| formula | symmetry | functional | softest optical mode frequency at q = 0 (negative if unstable) [cm^-1] |
|---|---|---|---|
| orthorhombic TiNbGe2 | Cmmm, orthorhombic | PBEsol | 33.89 |
| monoclinic yttrium niobate (YNbO4) | P21, monoclinic | PBEsol | 112.7 |
| orthorhombic Na2Au3 | Immm, orthorhombic | PET-MAD-S 1.6 (machine-learned potential) | 48.24 |
| monoclinic RuCoSi2 | P21, monoclinic | PET-OMat-S (machine-learned potential) | 139.8 |
| orthorhombic Ag2CuSn | Pmn21, orthorhombic | MACE-MPA-0 (machine-learned potential) | 57.99 |
| monoclinic As4P3I3 | Cm, monoclinic | PBE+D3(BJ) | -87.02 |
| monoclinic IrPtSi2 | P21/m, monoclinic | PET-MAD-S 1.6 (machine-learned potential) | 62.73 |
| monoclinic Ge2BiSbTe5 | Cm, monoclinic | MACE-MPA-0 (machine-learned potential) | -73.70 |
| Ga6P5As | C2 | MACE-MPA-0 (machine-learned potential) | 90.91 |
| monoclinic ZrTa4C5 | C2/m, monoclinic | PBEsol | 99.12 |
| monoclinic Hf3SSe5 | Cm, monoclinic | PET-OMAD-S+D3(BJ) (machine-learned potential) | 59.25 |
| PdNi3Si4 | P21/m | PET-OMat-S (machine-learned potential) | 96.83 |